crystal	space group	functional	remark	energy of mixing from CdF2 and CdH2 in the Fm-3m structure [meV/atom]
Cd2H3F	No. 224	PET-MAD-S 1.6 (machine-learned potential)	doubtful: the cell and its end members may not have kept one structure	63.65